Ni in place of one Pt atom 1.0 Å below the Si-terminated PtSi(011) surface, axes b < a < c by rev-vdW-DF2 -> height of Ni above the clean surface's top atoms -1.05 Å, displacement of Ni from the lattice site 0.10 Å, distance from Ni to the nearest Si 2.25 Å, Bader charge of Ni -0.29 e, largest displacement of a host atom 0.15 Å
SiH2(NEt2)2 adsorbed on bare Ge(100), with buckled dimers (p(2×2)), coverage 0.39 per nm², intact by r²SCAN+rVV10 -> deformation energy of the surface 0.29 eV, deformation energy of the adsorbate 0.50 eV, interaction energy of the deformed adsorbate and surface -2.33 eV, nonlocal dispersion term of the adsorption energy -0.68 eV
clean copper (100) surface, H2 adsorbed, 1.01 nm² cell by r²SCAN+rVV10 -> shortest distance from the molecule's H to the surface's Cu 1.81 Å, elongation of the molecule's most stretched H-H bond on adsorption 6 %, net Bader charge of the adsorbed molecule -0.02 e
amorphous Ga-Zn oxide (Ga:Zn = 1:2), Zn atom (neighbours O at 1.94, 1.97, 2.03 and 2.15 Å; nearest metal Zn at 2.72 Å; 3.2 Å from the defect) at an O vacancy (charge +2; the missing O was bonded to 4 Zn; nearest metals Zn at 2.2 Å, Zn at 2.6 Å, Zn at 3.0 Å, Ga at 3.1 Å and Zn at 3.2 Å) by r²SCAN ΔSCF (remark: not checked against measurements; a learned potential made the glass; without the cell's charged background, about 0.2 eV higher per unit of positive charge) -> core-level Zn 2p binding-energy shift (relative to its element's mean in the defect-free film) 0.17 eV
reaction Ru(CO)4(OH2)(g) + e⁻ → Ru(CO)3(OH2)(g) + CO⁺(g) + 2e⁻ by B2GP-PLYP-D3(BJ)//ωB97X-D3(BJ) (remark: not checked against measurements) -> thermochemical threshold energy at 0 K 15.07 eV
sphalerite-structure GaN:Dy (33.3 at.% of cations), stress-free, one quasi-random Ga32Dy16N48 cell by DFT-r2SCAN (remark: not checked against measurements) -> lattice constant a 4.750 Å
Rh(C2H4)Cp adsorbed on Rh(211) by rev-vdW-DF2 -> net Bader charge on the adsorbate -0.04 e, work function change on adsorption (one adsorbate per 1.07 nm²) -0.92 eV, highest harmonic wavenumber of the adsorbate 3103 cm-1
dried amorphous SiO2 surface with strained, exposed Si and a free OH density of 1.4 nm⁻², Br atom (bonded to Hf; one of 4 alike) of intact adsorbed HfBr4, coverage 0.69 per nm² by r²SCAN on r²SCAN+rVV10 geometries (remark: one small patch, and a learned potential made the glass; the surface is metastable, as it has a lower form; at best metastable, as a reacted form is lower) -> Bader charge of Br (ground state) -0.58 e, Bader charge of Br (with the core hole, counting its charge) 0.12 e, adsorbate's gain of Bader electrons with the core hole (which overstates the charge transfer) 0.08, range of the initial-state Br 3d5/2 shifts over the like atoms (highest less lowest) 0.18 eV
anatase TiO2 with 1 Al for Ti and 1 V for Ti in 16 formula units, lowest arrangement found, stress-free, space group P1, the ideal anatase cell's axes a ≤ b by DFT-PBEsol (remark: the same calculation in PBEsol on the r2SCAN+rVV10 structure missed its lab check) -> optical permittivity along a 6.74, optical permittivity along b 6.66, optical permittivity along c 6.26
zinc-blende SiC, point defect Fe_C, charge +2, 2 unpaired electrons, Fe relaxed off the site, like an interstitial beside a vacancy, no free-carrier scattering, 1e20 defects/cm³ by HSE06 (partly with r²SCAN force constants) + T-matrix and Boltzmann transport (remark: the same calculation in r2SCAN missed its lab check on dopants that give free carriers; the defect's scattering is probably a little low; leaves out scattering by the defect's spin or reorientation; may not be converged in the phonon mesh; from a small supercell, whose images affect the defect strongly) -> lattice thermal conductivity at 300 K (free paths limited by boundaries to 20 nm) 27.7 W/(m K), lattice thermal conductivity at 300 K (free paths limited by boundaries to 100 nm) 54.4 W/(m K), lattice thermal conductivity at 300 K (free paths limited by boundaries to 1000 nm) 84.4 W/(m K)
the gas-phase reaction Pt(CH3)2(cod) → Pt(cyclo[CH2CH2CHCHCH2CHCHCH])(CH3) + CH4, cod: 1,5-cyclooctadiene by ωB97M-V//PBE0-D3(BJ) (remark: this method missed its lab check on main-group barriers; a bond opens before this saddle, over an unknown barrier) -> activation enthalpy at 298 K (one step) 226.3 kJ/mol
an isolated pair of neutral Ru and Bi atoms, lowest electronic state found, head-on collision, by centre-of-mass energy by scalar-relativistic r²SCAN (remark: not checked against measurements; lacks spin-orbit coupling, which matters here) -> distance of closest approach (at 1 eV) 2.021 Å, distance of closest approach (at 3 eV) 1.931 Å, distance of closest approach (at 10 eV) 1.764 Å, distance of closest approach (at 30 eV) 1.547 Å, distance of closest approach (at 100 eV) 1.270 Å
adsorbate-free Mo(110), Ti atom (in Cl2Ti; bonded to 2 Cl, and to 4 Mo of the surface) of reacted TiCl4 (split into Cl2Ti (on Mo) and 2 × Cl (on Mo)), coverage 0.89 per nm² by RPBE ΔSCF on r²SCAN+rVV10 geometries (remark: not checked against measurements; other products may be lower; less sure for a transition metal in a compound) -> core-level Ti 2p3/2 binding-energy shift (relative to Ti bonded to 4 Cl in gaseous TiCl4, after adding the adsorbate-free surface's work function) -6.00 eV
amorphous phase of In-Ga-Zn-O with 1:3:6 cation stoichiometry, O atom (bonded to 2 Ga and 1 Zn; 3.11 Å from the defect) at interstitial H (charge -1; as a hydroxyl; nearest metals Zn at 2.5 Å, Zn at 2.6 Å, In at 2.7 Å, Ga at 3.0 Å and Zn at 3.0 Å) by LAK on r²SCAN geometries (remark: such values missed their lab check; a learned potential made the glass; it may ionize in a larger cell; metals trap two of the electrons, and in HSE06 such forms are almost never as stable as charge +1; includes a lasting rearrangement of the glass) -> quadrupole coupling C_Q of ¹⁷O 5.22 MHz
aqueous cleavage of the Si-H bond of Si(SiH3)(PH2)(OH)-H (a cluster model of silicon with phosphorus) by HF, 3 further explicit waters, etchant at 1 mol/L, an alternative to the lowest path found, associative path by ωB97M-V/C-PCM//B3LYP-D4 (remark: this method missed its lab check; a structure keeps a stray imaginary mode) -> Gibbs energy barrier at 25 °C (largest rise from the reactants or any minimum reached first) 78.3 kJ/mol
clean ruthenium (0001) surface, 1-hexyne adsorbed, 1.01 nm² cell, gas at 10 Pa by transition-state theory on r²SCAN+rVV10 -> log10 of the equilibrium fractional coverage by the intact molecule, ignoring reactions (250 °C) 0.0